Calculated properties

a-InZnO (In:Zn = 1:3), O atom (bonded to 1 In and 3 Zn; 3.30 Å from the defect) at interstitial H (charge -1; as a hydroxyl; nearest metals In at 2.6 Å, Zn at 2.7 Å, In at 2.7 Å, Zn at 2.9 Å and Zn at 2.9 Å) by r2SCAN meta-GGA (remark: such values missed their lab check; a learned potential made the glass; it may ionize in a larger cell; metals trap two of the electrons, and in HSE06 such forms are almost never as stable as charge +1; includes a lasting rearrangement of the glass) -> oxygen-17 quadrupolar coupling C_Q 3.50 MHz, electric-field-gradient (EFG) asymmetry η 0.30
amorphous In-Ga-Zn oxide (In:Ga:Zn = 1:2:1), O atom (bonded to 2 In, 1 Ga and 1 Zn; 3.21 Å from the defect) at an O vacancy with one H 3.9 Å away (charge -1; as H on metal; the missing O was bonded to 2 Ga and 1 Zn; the metals nearest to the vacant site are Ga at 1.3 Å, Ga at 2.1 Å, In at 2.1 Å, Ga at 3.3 Å and Ga at 3.4 Å) by HSE06 on r2SCAN geometries (remark: such values missed their lab check; a learned potential made the glass; metals trap two of the electrons, and in HSE06 such forms are almost never as stable as charge +1) -> oxygen-17 quadrupolar coupling C_Q -1.73 MHz
amorphous In-Ga-Zn-O (In:Ga:Zn = 2:1:3), O atom (bonded to 3 In and 1 Zn; 2.68 Å from the defect) at interstitial H (charge +1; as a hydroxyl; nearest metals Ga at 2.5 Å, In at 2.5 Å, Ga at 2.8 Å, Zn at 2.9 Å and In at 2.9 Å) by HSE06 on r2SCAN geometries (remark: such values missed their lab check; a learned potential made the glass) -> oxygen-17 quadrupolar coupling C_Q 2.25 MHz
a-InGaO (In:Ga = 1:5), O atom (bonded to 1 In and 2 Ga at 1.82 to 2.13 Å) (the 2nd highest in coupling of 3 such), undefected host, quenched structure no. 8 by r2SCAN with semicore states (remark: such values missed their lab check; a learned potential made the glass) -> oxygen-17 quadrupolar coupling C_Q 4.94 MHz
amorphous In-Ga-Zn-O (In:Ga:Zn = 2:3:1), O atom (bonded to 1 In and 2 Ga; 2.72 Å from the defect) at an O vacancy (charge 0; the missing O was bonded to 1 In, 1 Ga and 1 Zn; nearest metals In at 1.8 Å, Ga at 2.0 Å, Zn at 2.2 Å, In at 3.3 Å and In at 3.5 Å) by LAK on r2SCAN geometries (remark: such values missed their lab check; a learned potential made the glass; includes a lasting rearrangement of the glass) -> oxygen-17 quadrupolar coupling C_Q 4.97 MHz
amorphous Ga-Zn oxide (Ga:Zn = 5:1), O atom (bonded to 3 Ga; to 4 Ga without the defect; 3.05 Å from the defect) at an O vacancy (charge +2; the missing O was bonded to 3 Ga; nearest metals Ga at 1.6 Å, Ga at 2.2 Å, Ga at 2.6 Å, Ga at 3.3 Å and Ga at 3.4 Å) by HSE06 on r2SCAN geometries (remark: such values missed their lab check; a learned potential made the glass; includes a lasting rearrangement of the glass; the sign means little, as η is near 1) -> oxygen-17 quadrupolar coupling C_Q -4.54 MHz
amorphous In-Ga-Zn-O (In:Ga:Zn = 1:1:2), O atom (bonded to 1 Ga and 3 Zn; 3.04 Å from the defect) at interstitial H (charge +1; as a hydroxyl; nearest metals Ga at 2.5 Å, Zn at 2.6 Å, Ga at 2.7 Å, In at 2.7 Å and In at 2.8 Å) by HSE06 on r2SCAN geometries (remark: such values missed their lab check; a learned potential made the glass; includes a lasting rearrangement of the glass; the sign means little, as η is near 1) -> oxygen-17 quadrupolar coupling C_Q 3.45 MHz
amorphous In-Ga-Zn-O (In:Ga:Zn = 5:1:6), O atom (bonded to 3 In and 1 Zn at 2.06 to 2.35 Å), undefected host, quenched structure no. 5 by LAK on r2SCAN geometries (remark: such values missed their lab check; a learned potential made the glass) -> oxygen-17 quadrupolar coupling C_Q 2.97 MHz
amorphous In-Ga-Zn-O (In:Ga:Zn = 3:1:1), O atom (bonded to 2 In and 3 Zn; to 1 In and 3 Zn without the defect; 3.87 Å from the defect) at an O vacancy holding two H (charge +2; as one H on metal and a hydroxyl; the missing O was bonded to 1 In and 2 Ga; nearest metals Ga at 1.9 Å, Ga at 2.2 Å, In at 2.8 Å, In at 3.4 Å and In at 3.5 Å) by LAK on r2SCAN geometries (remark: such values missed their lab check; a learned potential made the glass) -> oxygen-17 quadrupolar coupling C_Q 2.79 MHz
a-GaZnO (Ga:Zn = 1:2), O atom (bonded to 1 Ga and 3 Zn; 3.68 Å from the defect) at interstitial H (charge -1; as a hydroxyl; nearest metals Zn at 2.3 Å, Zn at 2.4 Å, Zn at 2.6 Å, Zn at 2.7 Å and Ga at 3.0 Å) by r2SCAN meta-GGA (remark: such values missed their lab check; a learned potential made the glass; metals trap two of the electrons, and in HSE06 such forms are almost never as stable as charge +1; includes a lasting rearrangement of the glass) -> oxygen-17 quadrupolar coupling C_Q -3.15 MHz, electric-field-gradient (EFG) asymmetry η 0.25
amorphous In-Ga-Zn oxide (In:Ga:Zn = 3:2:1), O atom (bonded to 3 In and 1 Ga; 2.55 Å from the defect) at interstitial H (charge +1; as a hydroxyl; nearest metals Ga at 2.5 Å, In at 2.6 Å, Ga at 2.6 Å, In at 2.7 Å and In at 2.8 Å) by LAK on r2SCAN geometries (remark: such values missed their lab check; a learned potential made the glass) -> oxygen-17 quadrupolar coupling C_Q 2.09 MHz
a-InGaO (In:Ga = 1:2), O atom (bonded to 1 In and 2 Ga; 2.63 Å from the defect) at an O vacancy with one H 4.3 Å away (charge +1; as H on metal; the missing O was bonded to 1 In and 2 Ga; the metals nearest to the vacant site are Ga at 1.9 Å, In at 2.0 Å, Ga at 2.3 Å, In at 2.9 Å and Ga at 3.5 Å) by LAK on r2SCAN geometries (remark: such values missed their lab check; a learned potential made the glass) -> oxygen-17 quadrupolar coupling C_Q 6.23 MHz
amorphous Ga-Zn oxide (Ga:Zn = 2:1), O atom (bonded to 1 Ga and 3 Zn; to 1 Ga and 2 Zn without the defect; 2.69 Å from the defect) at interstitial H (charge -1; as H on metal; nearest metals Ga at 1.6 Å, Zn at 1.8 Å, Ga at 2.9 Å, Ga at 3.2 Å and Zn at 3.2 Å) by r2SCAN meta-GGA (remark: such values missed their lab check; a learned potential made the glass; usually not the lowest form at this charge; the sign means little, as η is near 1) -> oxygen-17 quadrupolar coupling C_Q 3.56 MHz, electric-field-gradient (EFG) asymmetry η 0.92
amorphous In-Zn oxide (In:Zn = 1:1), O atom (bonded to 1 In and 3 Zn; 3.21 Å from the defect) at an O vacancy (charge 0; the missing O was bonded to 3 In; nearest metals In at 2.0 Å, In at 2.3 Å, In at 2.6 Å, Zn at 3.2 Å and Zn at 3.3 Å) by r2SCAN meta-GGA (remark: such values missed their lab check; a learned potential made the glass; it may ionize in a larger cell) -> oxygen-17 quadrupolar coupling C_Q -1.86 MHz, electric-field-gradient (EFG) asymmetry η 0.77
a-InZnO (In:Zn = 1:5), O atom (bonded to 4 Zn; 2.47 Å from the defect) at an O vacancy with one H 2.2 Å away (charge -1; as H on metal; the missing O was bonded to 4 Zn; the metals nearest to the vacant site are Zn at 1.6 Å, Zn at 1.6 Å, Zn at 1.9 Å, Zn at 2.3 Å and Zn at 3.4 Å) by HSE06 on r2SCAN geometries (remark: such values missed their lab check; a learned potential made the glass; it may ionize in a larger cell; metals trap two of the electrons, and in HSE06 such forms are almost never as stable as charge +1) -> oxygen-17 quadrupolar coupling C_Q 1.82 MHz
amorphous In-Ga-Zn-O (In:Ga:Zn = 1:4:1), O atom (bonded to 2 Ga and 2 Zn; 2.97 Å from the defect) at interstitial H (charge +1; as a hydroxyl; nearest metals Ga at 2.3 Å, Ga at 2.4 Å, Zn at 2.5 Å, Zn at 2.6 Å and Ga at 3.1 Å) by LAK on r2SCAN geometries (remark: such values missed their lab check; a learned potential made the glass) -> oxygen-17 quadrupolar coupling C_Q 4.13 MHz
a-GaZnO (Ga:Zn = 1:1), O atom (bonded to 2 Ga and 1 Zn at 1.82 to 1.96 Å), undefected host, quenched structure no. 3 by r2SCAN with semicore states (remark: such values missed their lab check; a learned potential made the glass) -> oxygen-17 quadrupolar coupling C_Q 4.54 MHz
a-GaZnO (Ga:Zn = 1:5), O atom (bonded to 4 Zn; 3.24 Å from the defect) (the lower in coupling of 2 such) at an O vacancy (charge 0; the missing O was bonded to 4 Zn; nearest metals Zn at 1.5 Å, Zn at 1.5 Å, Zn at 1.9 Å, Zn at 2.4 Å and Zn at 3.4 Å) by HSE06 on r2SCAN geometries (remark: such values missed their lab check; a learned potential made the glass) -> oxygen-17 quadrupolar coupling C_Q 1.65 MHz
a-InGaO (In:Ga = 2:1), O atom (bonded to 2 In and 1 Ga; to 3 In and 1 Ga without the defect; 2.70 Å from the defect) at an O vacancy (charge +2; the missing O was bonded to 1 In and 2 Ga; nearest metals Ga at 2.1 Å, Ga at 2.2 Å, In at 2.3 Å, Ga at 3.2 Å and In at 3.5 Å) by LAK on r2SCAN geometries (remark: such values missed their lab check; a learned potential made the glass) -> oxygen-17 quadrupolar coupling C_Q 4.56 MHz
a-InZnO (In:Zn = 5:1), O atom (bonded to 4 In at 2.06 to 2.45 Å), undefected host, quenched structure no. 3 by LAK on r2SCAN geometries (remark: such values missed their lab check; a learned potential made the glass) -> oxygen-17 quadrupolar coupling C_Q 2.12 MHz
amorphous InGaZnO4 (cooled at 3 K/ps), O atom (bonded to 3 In and 1 Ga; 3.21 Å from the defect) at interstitial H (charge -1; as H on metal; nearest metals In at 1.8 Å, Zn at 2.5 Å, Ga at 2.9 Å, In at 3.1 Å and Ga at 3.1 Å) by r2SCAN meta-GGA (remark: such values missed their lab check; a learned potential made the glass; usually not the lowest form at this charge; includes a lasting rearrangement of the glass) -> oxygen-17 quadrupolar coupling C_Q 2.21 MHz, electric-field-gradient (EFG) asymmetry η 0.78
a-InGaO (In:Ga = 3:1), O atom (bonded to 4 In at 2.09 to 2.25 Å) (the higher in coupling of 2 such), undefected host, quenched structure no. 8 by LAK on r2SCAN geometries (remark: such values missed their lab check; a learned potential made the glass) -> oxygen-17 quadrupolar coupling C_Q -1.55 MHz
amorphous In-Zn oxide (In:Zn = 2:1), O atom (bonded to 4 In; 3.87 Å from the defect) at an O vacancy holding one H (charge +1; as H on metal; the missing O was bonded to 3 In; nearest metals In at 2.0 Å, In at 2.3 Å, In at 2.4 Å, In at 3.1 Å and In at 3.2 Å) by HSE06 on r2SCAN geometries (remark: such values missed their lab check; a learned potential made the glass; the structure isn't a minimum in HSE06) -> oxygen-17 quadrupolar coupling C_Q 2.78 MHz
amorphous In-Ga-Zn-O (In:Ga:Zn = 1:3:6), O atom (bonded to 4 Zn; 3.06 Å from the defect) at an O vacancy holding one H (charge -1; as H on metal; the missing O was bonded to 1 In, 1 Ga and 2 Zn; nearest metals Zn at 1.5 Å, Ga at 1.7 Å, Zn at 2.0 Å, In at 2.6 Å and Ga at 3.5 Å) by r2SCAN meta-GGA (remark: such values missed their lab check; a learned potential made the glass; metals trap two of the electrons, and in HSE06 such forms are almost never as stable as charge +1) -> oxygen-17 quadrupolar coupling C_Q -0.85 MHz, electric-field-gradient (EFG) asymmetry η 0.76